Calculated properties

* thermal ALD of NiSi2 on Si-terminated NiSi2(111) from Ni(dmap)2, then SiH2Cl2, doses: 10 Pa for 2 s then 100 Pa for 10 s, with 5 s purges, dmap: 1-dimethylamino-2-propoxide: a mean-field microkinetic model on r²SCAN+rVV10//rev-vdW-DF2 (worse than guessing on published processes) (remark: this model missed its lab check; growth from the precursor alone may be false; the model has no sink for the precursor's carbon, so any that stays limits growth; some by-products' volatility is assumed; saturation is unsure, as dense layers rebuild the surface; no growth of NiSi2, with solid SiO2 favoured; that may be false, as this functional puts deposition too far uphill) net Ni growth per cycle (200 °C) 0.00 atoms/nm², net Si growth per cycle (200 °C) 0.0065 atoms/nm², net Ni growth per cycle (300 °C) 0.00 atoms/nm², net Si growth per cycle (300 °C) 0.0060 atoms/nm²
* thermal ALD process Ni(CO)4 → SiH3CH3 for NiSi on NiSi(010) with mixed Ni/Si termination, axes b < a < c, doses: 10 Pa for 2 s then 100 Pa for 10 s, with 5 s purges: a mean-field microkinetic model on RPBE//rev-vdW-DF2 (worse than guessing on published processes) (remark: this model missed its lab check; growth from the precursor alone may be false; the model has no sink for the precursor's carbon, so any that stays limits growth; saturation is unsure, as dense layers rebuild the surface; no growth of NiSi, with solid C favoured; that may be false, as this functional puts deposition too far uphill) net Ni growth per cycle (300 °C) 0.060 atoms/nm², net Si growth per cycle (300 °C) 0.12 atoms/nm²
* thermal ALD of Ni on Ni(111) from Ni(EtCp)2, then NH3, doses: 10 Pa for 2 s then 100 Pa for 10 s, with 5 s purges: a mean-field microkinetic model on optB88-vdW//rev-vdW-DF2 (worse than guessing on published processes) (remark: this model missed its lab check; the model has no sink for the precursor's carbon, so any that stays limits growth; saturation is unsure, as dense layers rebuild the surface; no growth of Ni, with solid C favoured; that may be false, as this functional puts deposition too far uphill) net Ni growth per cycle (100 °C) 0.00 atoms/nm², net Ni growth per cycle (200 °C) 0.00 atoms/nm², net Ni growth per cycle (300 °C) 0.00 atoms/nm²
* thermal ALD of Ni2Si on Ni-terminated δ-Ni2Si(100) (b < a < c setting) using Ni(CO)4 followed by SiH3N(CH3)2, doses: 10 Pa for 2 s then 100 Pa for 10 s, with 5 s purges: a mean-field microkinetic model on optB88-vdW//rev-vdW-DF2 (worse than guessing on published processes) (remark: this model missed its lab check; growth from the precursor alone may be false; the model has no sink for the precursor's carbon, so any that stays limits growth; saturation is unsure, as dense layers rebuild the surface; unlimited, CVD-like growth from an endless supply of gas, off the film's composition, with solid C favoured) net Ni growth per cycle (100 °C) 1400 atoms/nm², net Si growth per cycle (100 °C) 2800 atoms/nm², net Ni growth per cycle (200 °C) 90000 atoms/nm², net Si growth per cycle (200 °C) 180000 atoms/nm²